Computed values

the reaction MoH2Cp2* → MoH2(cyclo[CCHCHCHCH])(Cp)* + H* on Mo/N-terminated β-Mo2N(001) was studied in RPBE//rev-vdW-DF2 (remark: this method puts whole depositions too far uphill), where its ΔE of reaction with adsorbates at infinite separation equals -0.18 eV.

*Al(CH3CH(CH2)CH3)2Cl → *Al(CH3CH(CH2)CH3)2 + *Cl over θ-CuAl2(001) (Al-terminated) was studied in RPBE//rev-vdW-DF2 (remark: this method puts whole depositions too far uphill), where its ΔE of reaction with adsorbates at infinite separation equals 0.11 eV.

H2* → 2 H* on Cl-precovered Rh(111) (4.0 Cl/nm²) (periodic surface cell of 1.01 square nanometres) was studied in optB88-vdW//rev-vdW-DF2 (remark: not checked against measurements), where its ΔE of reaction with adsorbates at infinite separation equals -0.27 eV.

The reaction O-[C4H12NSi]* + MoO2Cl2 → O-MoOCl2(O[C4H12NSi])* at a full inhibitor layer of bis(dimethylamino)dimethylsilane (bound by SiMe2(NMe2)2 + H* → SiC4H12N* + C2H7N; 0.7 per nm²) on methylated amorphous SiO2 with 2.8 Si-CH3/nm² and 1.4 OH/nm² (model of SiOCH) (1.45 nm² periodic slab model) was studied in HSE06-D3(BJ)//r²SCAN+rVV10 (remark: not checked against measurements; one patch of a glass that a learned potential made; the slab may have a lower form), where its energy of the adsorbed products relative to the separated reactants equals -0.30 eV.

The reaction MoOF4 → MoOF3* + F* on Mo native oxide, modeled as a-MoO3 with 4.1 OH/nm² (1.46 nm² periodic slab model) was studied in rev-vdW-DF2//r²SCAN+rVV10 (remark: not checked against measurements; one patch of a glass that a learned potential made), where its energy of the adsorbed products relative to the separated reactants equals -0.55 eV.

Within r²SCAN+rVV10//rev-vdW-DF2, the surface reaction SiH_ads → H_ads + Si_ads on the mixed Co–Si termination of CoSi(100) (remark: not checked against measurements; the slab's lower magnetic state isn't used) is found to have a ΔE of reaction with adsorbates at infinite separation of -0.05 eV.

Within rev-vdW-DF2//r²SCAN+rVV10, the reaction N-H* + Si(nPr)Cl3 → N-Si(nPr)Cl2* + HCl (first ligand exchange) on β-phase Si3N4(0001) with surface group densities of 6.0 nm⁻² (NH2) and 6.0 nm⁻² (NH) (1.50 nm² simulation cell) (remark: not checked against measurements; other bonds change too) is found to have an overall reaction energy, from separated reactants to separated products of -0.13 eV, a pre-desorption reaction energy, from separated reactants to adsorbed products of -1.10 eV and a desorption energy of the gaseous product of 0.98 eV.

Within optB88-vdW//rev-vdW-DF2, H2O* → OH* + H* on Mo(321) (remark: not checked against measurements) is found to have a ΔE of reaction with adsorbates at infinite separation of -1.76 eV.

the splitting of cyclo[CH(O)CH2CH2CHCHCH2CH2CH] into cycloocta-1,5-diene and atomic oxygen on iridium (111) (all species adsorbed) (cod: 1,5-cyclooctadiene) was studied in optB88-vdW//rev-vdW-DF2 (remark: not checked against measurements), where its ΔE of reaction with adsorbates at infinite separation equals -0.26 eV.

the Ru(C2H5)Cl3 + H → RuCl3 + C2H6 reaction with all species adsorbed on Ru(0001) was studied in optB88-vdW//rev-vdW-DF2 (remark: this method puts whole depositions too far uphill), where its ΔE of reaction with adsorbates at infinite separation equals 0.42 eV.

The etch step (*Si)GeF3 + *Si-F → *Si + *Si + GeF4(g) (GeF4 leaving, with a neighbour's F; once the site has reacted with 2 F2; Ge in place of the reacting Si atom) on silicon (100)-(2×1) with a single fluorine on each dimer atom (in-plane supercell area: 1.18 nm2) was studied in HSE06-D3(BJ)//r²SCAN+rVV10 with a ωB97M-V cluster correction (remark: r2SCAN+rVV10 missed its lab check on desorption), where its E_rxn to the isolated products equals 2.64 eV and its product desorption energy equals 0.44 eV.

CH3CH(CH2)CH3 transfer from adsorbed Ru(CH3CH(CH2)CH3)Cl(CO)3 to the Al-terminated RuAl(100) surface to leave adsorbed RuCl(CO)3 was studied in rev-vdW-DF2 (remark: this method puts whole depositions too far uphill), where its ΔE of reaction with adsorbates at infinite separation equals -0.83 eV.

dissociation of adsorbed HCN into CN* and H* on Si-terminated NiSi2(111) was studied in optB88-vdW//rev-vdW-DF2 (remark: not checked against measurements), where its ΔE of reaction with adsorbates at infinite separation equals -0.12 eV.

RhCl3* + Al* → AlCl* + RhCl2* on RhAl(110) (mixed Al/Rh termination) was studied in optB88-vdW//rev-vdW-DF2 (remark: this method puts whole depositions too far uphill), where its ΔE of reaction with adsorbates at infinite separation equals -1.74 eV.

The reaction [C2H3O2]* + Hf(NMe2)4 → NMe2* + [C2H3O2]Hf(NMe2)3* (Hf(NMe2)4 = tetrakis(dimethylamido)hafnium) at a full inhibitor layer of acetic acid (bound by AcOH + OH* → C2H3O2* + H2O; 5.4 per nm²), less one molecule per cell, on amorphous Al2O3 with 7.2 OH per nm² (1.11 nm² cell) was studied in r²SCAN+rVV10 (remark: not checked against measurements; in the adsorbed product the ligand only bridges to the surface; one patch of a glass that a learned potential made; the reference layer relaxed to a lower form; the slab has a lower form), where its energy of the adsorbed products relative to the separated reactants equals -0.69 eV.

Within optB88-vdW//rev-vdW-DF2, the reaction Ni(iPr-amd)2* + H* → Ni(iPr-amd)* + HiPr-amd* on Al/Ni-terminated NiAl(110) (HiPr-amd: N,N'-diisopropylacetamidine, iPr-amd: N,N'-diisopropylacetamidinate) (remark: this method puts whole depositions too far uphill) is found to have a ΔE of reaction with adsorbates at infinite separation of -1.18 eV.

Within r²SCAN+rVV10//rev-vdW-DF2, the reaction C2H5* → C2H4* + H* on Si-terminated ZrSi2(021) (axes c < a < b) (remark: not checked against measurements) is found to have a ΔE of reaction with adsorbates at infinite separation of 0.21 eV.

Within optB88-vdW//rev-vdW-DF2, the reaction Al(N(CH3)2)3Cl* → Al(N(CH3)2)2Cl* + N(CH3)2* on Al-terminated γ-TiAl(110) (remark: this method puts whole depositions too far uphill) is found to have a ΔE of reaction with adsorbates at infinite separation of -0.46 eV.

Within rev-vdW-DF2, the reaction SiHBr* → SiH* + Br* on Si-terminated tetragonal MoSi2(112) (remark: not checked against measurements; the surface itself rearranges) is found to have a ΔE of reaction with adsorbates at infinite separation of -0.34 eV.

the reaction CN* → C* + N* on Al/Sc-terminated Al3Sc(111) was studied in RPBE//rev-vdW-DF2 (remark: not checked against measurements; the surface itself rearranges; an adsorbed atom has sunk below the surface), where its ΔE of reaction with adsorbates at infinite separation equals -0.79 eV.

Within rev-vdW-DF2, the reaction CH2OH* → CH2* + OH* on N/Ti-terminated TiN(100) (remark: not checked against measurements) is found to have a ΔE of reaction with adsorbates at infinite separation of -0.23 eV.

the reaction COH* → OH* + C* on Co/Si-terminated CoSi2(110) was studied in r²SCAN+rVV10//rev-vdW-DF2 (remark: not checked against measurements), where its ΔE of reaction with adsorbates at infinite separation equals -0.98 eV.

The reaction Cl* + H* → HCl(g) (recombinative desorption) at neighbouring atoms of two dimers in one row (Si-Cl and Si-H) on otherwise H-covered Si(001)-2×1, with one Sn atom as the first atom's partner in its dimer (2.36 nm² cell) was studied in rev-vdW-DF2//r²SCAN+rVV10 (remark: not checked against measurements), where its energy of reaction to the separated products equals 3.08 eV.

the reaction SiH3N(CH3)2* → N(CH3)2* + SiH3* on Si/Ti-terminated C54-TiSi2(131) (axes a < b < c) was studied in r²SCAN+rVV10//rev-vdW-DF2 (remark: not checked against measurements), where its ΔE of reaction with adsorbates at infinite separation equals -0.56 eV.

Within r²SCAN+rVV10, the reaction O-H* + Hf(MeCp)2Me2 → O-Hf(MeCp)Me2* + MeCpH (Hf(MeCp)2Me2 = dimethylbis(methylcyclopentadienyl)hafnium) on m-ZrO2(-111) hydroxylated with 4.5 bridging OH nm⁻² (1.33 nm² periodic slab model) (remark: not checked against measurements) is found to have an energy of the adsorbed products relative to the separated reactants of -1.32 eV, an energy of the separated products relative to the separated reactants of -0.56 eV, an overall energy change from isolated reactants to isolated products (with annealing of the surface) of -1.07 eV and a desorption energy of the gaseous by-product of 0.76 eV.

Within rev-vdW-DF2//r²SCAN+rVV10, the reaction WCl5 → WCl4* + Cl* on clean cobalt (0001) surface (0.84 nm² periodic slab model) (remark: not checked against measurements; its electronic state is in doubt) is found to have a reaction energy to the adsorbed products relative to the separated reactants (annealed surface) of -4.25 eV.

The reaction PH2* → PH* + H* (decomposition of an adsorbed fragment; the group's H moves to a surface Si atom that is three or more bonds from its site, and its P atom bonds to a surface Si atom that is two bonds from its site) at the two atoms of one dimer (Si-PH2 and Si-H) on otherwise adsorbate-free Si(001) 2×1 surface with one C atom in the subsurface directly under the adsorption site (2.36 nm² simulation cell) was studied in RPBE//r²SCAN+rVV10 (remark: not checked against measurements; the initial surface has a lower form), where its reaction energy (negative = exothermic) equals -1.30 eV and its ΔE_rxn, product at the best site found equals -1.36 eV.

Within RPBE//rev-vdW-DF2, SiBrCl2(ads) → SiBrCl(ads) + Cl(ads) on TiSi(210) (Si termination, b < c < a setting) (remark: not checked against measurements) is found to have a ΔE of reaction with adsorbates at infinite separation of -0.06 eV.

The reaction Si-N + H2 → Si-H + H-N of one molecule with one Si-N bond in amorphous SiBCN with 8% H (modelled as Si28B24N54C8H10) (at one 1.75 Å bond picked as typical, with the attacked Si bonded to 4 N, and the leaving N to 1 B and 2 Si at angles of 109° and 129° to the bond) was studied in r²SCAN on r²SCAN+rVV10 geometries (remark: the same calculation in r2SCAN+rVV10 missed its lab check on reaction energies; the glass is a bond-switching model; other bonds change too; this glass's gap and easiest reactions may be those of defects; the attacked bond doesn't fully break), where its ΔEr with respect to the isolated gas molecule and the empty glass host (exothermic if < 0) equals 2.04 eV.

Within RPBE//rev-vdW-DF2, SiFI3* → SiFI2* + I* on Ni/Si-terminated NiSi(111) (remark: not checked against measurements) is found to have a ΔE of reaction with adsorbates at infinite separation of -1.54 eV.

Within rev-vdW-DF2, the reaction SiClCH3* → SiCH3* + Cl* on Si-terminated TaSi2(10-12) (remark: not checked against measurements) is found to have a ΔE of reaction with adsorbates at infinite separation of -0.70 eV.

the reaction CCC* → C2* + C* on Si-terminated Mo5Si3(110) was studied in rev-vdW-DF2 (remark: not checked against measurements), where its ΔE of reaction with adsorbates at infinite separation equals 1.31 eV.